First-principles data

Q: What does DFT-r2SCAN give for MgZr3NiIr2Al2 (Amm2)?
A: The elastic constant (C44) is 64.3 GPa, the elastic constant (C55) is 86.8 GPa and the elastic constant (C66) is 87.3 GPa.

Task: estimate the DFT-r2SCAN result for Zr₂Pd₂Ga₃ (C2/m, monoclinic).
Answer: field gradient Vzz (Zr) 0.35 ×10²¹ V/m², field gradient's asymmetry (Zr) 0.88, quadrupole coupling size (Zr) 1.50 MHz, highest NQR line (Zr) 0.403 MHz, field gradient Vzz (Pd) -4.79 ×10²¹ V/m² and field gradient's asymmetry (Pd) 0.15

Task: estimate the DFT-r2SCAN result for Zr₃Al₅ (I4/mmm, tetragonal).
Answer: mean interband ε2 from 800 to 2500 nm 27

Task: estimate the DFT-r2SCAN result for NdMg₂Cu₉ (P6₃/mmc, hexagonal).
Answer: resistivity times mean free path along worst axis 21.6 ×10⁻¹⁶ Ω m²

Q: What does DFT-r2SCAN give for LiScIn4S8 (R3m)?
A: The hole mass (in the ab plane) is 1.5 m_e and the hole mass (along c) is 3.0 m_e.

Task: estimate the r²SCAN+U result for PrMn7O12 (R-3).
Answer: states at the Fermi level 0.11 per eV per atom

Q: What does DFT-r2SCAN give for KTlRhF6 (P312)?
A: The electrons per atom (filled shells, K 3p) is 6.0, the band centre from the valence band top (filled shells, K 3p) is -11.81 eV, the electrons per atom (filled shells, Tl 6s) is 1.7, the band centre from the valence band top (filled shells, Tl 6s) is -2.85 eV, the electrons per atom (filled shells, Tl 6p) is 0.4 and the band centre from the valence band top (filled shells, Tl 6p) is -4.30 eV.

Q: What does DFT-r2SCAN give for Cm₂(CN₂)₃ (C2/m, monoclinic)?
A: The largest spin moment within a sphere is 6.46 μB.

Q: What does DFT-r2SCAN give for Sr2Zn3Al4Sn (P-4m2)?
A: The formation energy is -0.3 eV per atom.

Q: What does DFT-r2SCAN give for Hf₂ZrNi₃PdAs₄ (Pm, monoclinic)?
A: The electrons per atom (filled shells, Hf 5d) is 3.1, the band centre from the Fermi level (filled shells, Hf 5d) is -3.35 eV, the electrons per atom (filled shells, Zr 4d) is 3.2, the band centre from the Fermi level (filled shells, Zr 4d) is -3.05 eV, the electrons per atom (filled shells, Ni 3d) is 8.9 and the band centre from the Fermi level (filled shells, Ni 3d) is -2.30 eV.

Task: estimate the r²SCAN+rVV10 shifted to the HSE06 gap result for SrYInBr₆ (P3̄1c, trigonal).
Answer: refractive index at 589 nm (across c) 1.96 and refractive index at 589 nm (along c) 1.94

Task: estimate the r²SCAN+U result for CeY2PuO8 (Pmmm).
Answer: formation energy -3.5 eV per atom

Task: estimate the DFT-r2SCAN result for RuZn₅ (Immm, orthorhombic).
Answer: absorption of a small sphere in water (400 to 700 nm) 9.6 μm²/μm³ and absorption of a small sphere in water (700 to 1350 nm) 5.9 μm²/μm³

Task: estimate the DFT-r2SCAN result for Ba₃Sc₂ZrO₉ (P3̄m1, trigonal).
Answer: bulk modulus 136 GPa

Task: estimate the DFT-HSE06 result for CuZnPtO4 (Imma).
Answer: sizes of the largest moments within atomic spheres (Cu) 0.74 μB and sizes of the largest moments within atomic spheres (O) 0.12 μB

Q: What does DFT-r2SCAN give for Na₃GaCr₂S₆ (C2/m, monoclinic)?
A: The mean Bader charge (Na) is 0.85 e, the mean Bader charge (Ga) is 1.39 e, the mean Bader charge (Cr) is 1.44 e and the mean Bader charge (S) is -1.14 e.

Task: estimate the DFT-r2SCAN result for scheelite-type NaTcO₄.
Answer: elastic constant (C11) 55.4 GPa, elastic constant (C12) 14.8 GPa, elastic constant (C13) 24.2 GPa, elastic constant (C33) 53.4 GPa, elastic constant (C44) 16.1 GPa and elastic constant (C66) 14.6 GPa

Task: estimate the r²SCAN+rVV10 result for AsSe (P2₁2₁2₁, orthorhombic).
Answer: distance to the next valence band 0.03 eV

Task: estimate the r²SCAN+rVV10 result for BaSr₃S₄ (Cmmm, orthorhombic).
Answer: elastic constant (C11) 94.0 GPa, elastic constant (C12) 18.2 GPa, elastic constant (C13) 44.6 GPa, elastic constant (C22) 120 GPa, elastic constant (C23) 18.2 GPa and elastic constant (C33) 92.7 GPa

Q: What does r²SCAN+rVV10 give for Ra(NH₃)₂(BH₄)₂ (Pnc2, orthorhombic)?
A: The hole density of states mass is 9.5 m_e, the effective density of valence states at 300 K is 7.4e+20 per cm³ and the distance to the next valence band is 0.00 eV.

Task: estimate the DFT-r2SCAN result for Ce₄OS₆ (P6₃mc, hexagonal).
Answer: magnetisation 0.096 T and spin polarisation at Fermi level 100 %

Task: estimate the DFT-r2SCAN result for Ba₄ScRe₂O₁₂ (R3̄m, rhombohedral).
Answer: sizes of spin moments (with spin-orbit coupling, Re) 0.19 μB and net spin moment (with spin-orbit coupling) 0.93 μB per formula unit

Task: estimate the DFT-r2SCAN result for Ba₃PdAg₃ (C2/m, monoclinic).
Answer: mean Bader basin volume (Ba) 31.5 Å³, mean Bader basin volume (Pd) 30.2 Å³ and mean Bader basin volume (Ag) 34.5 Å³

Q: What does r²SCAN+U+rVV10 give for MnP₅O₁₅ (P2₁/m, monoclinic)?
A: The hole density of states mass is 14 m_e, the effective density of valence states at 300 K is 1.4e+21 per cm³, the distance to the next valence band of its spin is 0.00 eV and the distance to the valence top of the other spin is 0.00 eV.